Computed values

## TiSnS4, sheet, +1% biaxial strain in its plane
MACE-MPA-0 (machine-learned potential) results
E_strain: 1.866 meV atom⁻¹
avg. in-plane σ2D (tension > 0): 0.779 N/m

## ordered Sn₀.₁₂₅Ge₀.₁₂₅Si₀.₇₅ (space group Amm2, #38), +0.8% uniaxial strain parallel to [010]
DFT (r2SCAN) results
E_strain: 0.643 meV atom⁻¹
uniaxial stress σ (positive in tension): 1.189 GPa

## AlInScN₃ (space group Cm, #8), -3.6% (001) biaxial strain
DFT-PBEsol results
E_strain: 29.38 meV atom⁻¹
mean in-plane stress σ∥ (positive = tensile): -10.24 GPa

## ordered Hf₀.₂₅Zr₀.₇₅Se₂ (space group C2/m, #12), uniaxial ε_[100] = +2.4%, ε⊥ = 0
DFT (r2SCAN) results
E_strain: 3.033 meV atom⁻¹
uniaxial stress σ (positive in tension): 1.563 GPa

## MoWSe₂Te₂ (space group P6̄m2, #187), +1.5% (0001) biaxial strain
r2SCAN+D3(BJ) results
E_strain: 5.788 meV atom⁻¹
mean in-plane stress σ∥ (positive = tensile): 2.738 GPa

## Ga₄TeSeS₂ (space group P3m1, #156), +1.5% biaxial (0001) strain at constant perpendicular cell length
DFT (LDA) results
E_strain: 4.166 meV atom⁻¹
mean in-plane stress σ∥ (positive = tensile): 1.835 GPa

## KRbAs₂F₁₂ (space group P1̄, #2), -0.8% (001) biaxial strain
DFT-PBEsol results
E_strain: 0.110 meV atom⁻¹
mean in-plane stress σ∥ (positive = tensile): -0.196 GPa

## rocksalt lutetium bismuthide, uniaxial ε_[111] = +1.6%, ε⊥ = 0
MACE-MPA-0 (machine-learned potential) results
E_strain: 1.881 meV atom⁻¹
uniaxial stress σ (positive in tension): 1.249 GPa